Ru [P6₃/mmc, No. 194], Ti-S pair (Ti on Ru's site and S on Ru's site), 96-site cell, d_pair = 2.60 Å, site-to-site distance 2.71 Å, 2 host neighbors in common
functional: RPBE on rescaled r²SCAN geometries
remark: the same calculation in r2SCAN missed its lab check on indium's pairs in Cu and Ag
binding energy (positive for attraction): 0.179 eV

Mo [Im3̄m, No. 229], Mn-O pair (Mn on Mo's site and interstitial O), supercell of 108 sites, pair distance 3.24 Å, 2 shared host neighbours, O with 4 neighbouring Mo
functional: PBEsol on rescaled r²SCAN geometries
remark: not checked against measurements; the functionals find different magnetic states
binding energy (positive for attraction): 0.137 eV

Al [Fm3̄m, No. 225], Cu-N pair (Cu on Al's site and interstitial N), supercell, N_sites = 108
functional: PBEsol on rescaled r²SCAN geometries
remark: not checked against measurements; may not be converged with the k-mesh
maximum binding energy among the configurations examined (attraction positive): 0.012 eV

Cu [Fm3̄m, No. 225], Ag-P pair (Ag on Cu's site and P on Cu's site), supercell, N_sites = 108
functional: RPBE on rescaled r²SCAN geometries
remark: the same calculation in r2SCAN missed its lab check on indium's pairs in Cu and Ag
maximum binding energy among the configurations examined (attraction positive): 0.003 eV